formula	space group	system	functional	remark	result	lab value
LaPaTiN3	Imm2	-	DFT (r2SCAN)	-	modulus of rigidity 101 GPa; E-modulus 254 GPa	-
tetragonal In2SeS2	I41/amd	-	hybrid DFT (HSE06)	-	calculated minimum direct energy gap 1.42 eV; calculated band-gap energy (incl. SOC) 1.28 eV	-
tetragonal NaCo4Al2As2	P4/mmm	-	DFT (r2SCAN)	the magnetic order is undecided	site magnetic moment (max.) 0.31 μ_B; magnetisation μ0M 0.00 T; magnitude of the spin polarization at the Fermi level 0.00 %; ferromagnetic stabilization energy relative to the lowest competing magnetic order 0.0 meV per magnetic atom	-
rhombohedral ordered MoSe1.5S0.5	R3m	(01-18) slab	DFT (r2SCAN)	may be polar	surface formation energy 0.66 J/m^2	-
monoclinic lithium niobite	Cm	-	DFT (r2SCAN)	-	modulus of rigidity 74 GPa; E-modulus 186 GPa	-
hexagonal MgZrAs2	P63mc	compare: mixture	RPBE against the same mixture relaxed again	-	energy above the competing-phase mixture (RPBE) 26 meV/atom	-
trigonal Zr12As13	P-3m1	-	DFT (r2SCAN)	-	volume 20.9 A^3/atom	-
AgS	Pbca	-	r²SCAN+rVV10	-	volume 19.7 A^3/atom	-
orthorhombic tantalum pentoxide	Pmmn	-	DFT (r2SCAN)	-	calculated band gap Eg 2.79 eV	Ta2O5 (phase not stated): band gap 4.2 eV (300 K)
monoclinic AuWSbO6	C2/c	-	r²SCAN+U	-	bulk elastic modulus 101 GPa	-
HfMnB4	Cmmm	-	DFT (r2SCAN)	-	bulk elastic modulus 238 GPa	-
hexagonal LaPt4	P6/mmm	-	DFT (r2SCAN)	-	bulk elastic modulus 168 GPa	-